[r²SCAN on HSE06 geometries] monoclinic HfO2 (space group P21/c), Ir on Hf's site, charge -2, spin 1/2, about C1 symmetry, nucleus: Hf with 7 O at 2.04 to 2.30 Å, 3.59 Å from the atom with the most spin (remark: hardly checked against measurements for such a metal; this charge is never the stable one; the isotropic part lacks core polarization): ¹⁷⁷Hf isotropic hyperfine parameter a_iso = 19.7 MHz, ¹⁷⁷Hf dipolar HFC A_dip (A∥ = A_iso + 2A_dip) = 1.32 MHz